First-principles data

formula; symmetry; system; theory; remark; result
GaN(0001), with three Cl for every four top Ga atoms; -; etch step *GaCl2 + *N + HF(g) + HF(g) → *GaCl2-F + *N-H + HF(g) (HF splitting its H-F bond over GaCl2 and N, with a second HF as the proton's relay), A = 1.05 nm² per surface cell; rev-vdW-DF2//r2SCAN+rVV10; "not checked against measurements; other bonds change too; the polar slab has an unscreened field; the product isn't quite the equation's"; "net reaction energy including product desorption, relative to the separated reactants 0.79 eV; energy change from the separated reactants to the products as adsorbed, desorption not included 0.71 eV"
H-transfer step from adsorbed BH₂ to the Ir(111) surface, BH₂* → BH* + H*; -; -; r2SCAN+rVV10//rev-vdW-DF2; not checked against measurements; reaction energy E_rxn, non-interacting separate adsorbates -0.36 eV
substitutional P impurity at a lattice site 4.6 Å beneath the (100) surface of Mo; -; -; r2SCAN+rVV10 on rescaled rev-vdW-DF2 geometries; the same calculation in rev-vdW-DF2 missed its lab check on pure metals; reaction energy of P-for-Mo substitution by PH₃ gas, with 3/2 H₂(g) and solid Mo as by-products 0.34 eV
aqueous-phase Ge–O bond scission by F⁻ in the Ge(OH)₃-OSi(OH)₃ model cluster for the oxide of SiGe; -; 3 added explicit waters, c(etchant) = 1 mol/L, along the associative path; LC-ωPBE-D3(BJ)/SMD//B3LYP-D4; this method missed its lab check; "Gibbs energy of activation at 25 °C taken as the largest increase from the reactants or any preceding minimum 62.0 kJ/mol; log10 of the Eyring rate constant per bond (s⁻¹) at 25 °C and 1 M etchant 1.9"
clean Ru(0001) surface; -; "RuO4 adsorbed on a full inhibitor layer of pivalic acid (bound by tBuCOOH → C5H9O2* + ½ H2; 3.8 per nm²), less one molecule per cell,, 1.57 nm² supercell, gas pressure 10 Pa"; transition-state theory on r2SCAN+rVV10; "not checked against measurements; the inhibitors move aside, over an unknown barrier; with estimated vibrations"; log10(equilibrium coverage) of the molecularly adsorbed species at 250 °C, as a fraction of sites and with reactions neglected 0.0
PtSi; Pnma; migration of a lattice Si atom into a neighboring V_Si site, hop length 3.56 Å, hop vector (0.14, -0.5, -0.5) in units of the lattice vectors a, b, c; r2SCAN + a wind-force scattering model; "this method missed its lab check; the crystal distorts easily, so it may depend on the cell; its sign is often wrong in transition metals"; K (= Z*w·ρ, j ∥ jump direction, negative along the electron flow) -58 μΩ-cm
monoclinic HfO2; P21/c; Se on O's site, on the O site with 3 Hf neighbours at a mean 2.08 Å, net spin 0 μB at charge +4 and 1 μB at charge +3, in a metastable form at charge +4; r2SCAN; "it has rearranged away from the named sites; one charge is never the lowest (negative U); such barriers missed their lab check, and real ones can be far lower"; "ΔEb for electron capture, q = +4 (classical, from potential energy curves along the configuration coordinate) 1.36 eV; Eb (Marcus), electron capture, q = +4 0.61 eV"
diamond cubic Si; -; (Zn(Si) + Feᵢ) complex, charge -1, spin 3/2, about C3v symmetry, nucleus: Si with 4 Si at 2.35 to 2.39 Å and 1 Fe at 2.80 Å, 2.8 Å from the atom with the most spin, mean of 3 alike; DD-PBE0 on HSE06 geometries; the isotropic part lacks core polarization; "Si-29 contact hyperfine constant -7.44 MHz; axial component b of the ²⁹Si hyperfine tensor (A∥ = a + 2b) 0.79 MHz"
interstitial H in amorphous In-Ga-Zn oxide (In:Ga:Zn = 1:4:1); -; 174-atom sample no. 3, Fermi level at the conduction band minimum, against ½H2; DD-PBE0; "a learned potential made the glass; not checked against measurements; includes a lasting rearrangement of the glass"; formation energy of a hydroxyl with two nearby trapped electrons at the most stable site in charge state -1 -0.49 eV
P42/nmc ZrO₂ containing 1.56% uncompensated V_O per O site; -; epitaxially matched to polar-phase (001) at -2% in-plane biaxial strain, oriented to minimize its own energy, Zr₃₂O₆₃ cell; LDA; not checked against measurements; average high-frequency dielectric constant ε∞ 5.88
β-Si₃N₄(0001) covered with NH₂ (6.0 nm⁻²) and NH (6.0 nm⁻²); -; "band of the bend of NH bonded to two Si (the 3rd highest in wavenumber of 3 such; one mode per cell) at the reacting site after the step N-H* + SiMe3Cl → N-SiMe2Cl* + CH4, A_cell = 1.5 nm²"; r2SCAN+rVV10; "not checked against measurements; the product may have lower forms"; IR intensity per cell with the field normal to the surface 0.6 km/mol
elementary step W(CO)₃* + * → W(CO)₂* + CO* on tetragonal WSi₂(112) with Si termination; -; -; harmonic transition-state theory on RPBE//rev-vdW-DF2; -; "log10 of the rate constant of the forward reaction in s⁻¹ at 200 °C 3.6; log10 of the rate constant of the forward reaction in s⁻¹ at 300 °C 5.2; log10 of the rate constant of the forward reaction in s⁻¹ at 400 °C 6.3; log10 of the reverse rate constant in s⁻¹ at 300 °C, per site at unit coverages 9.1"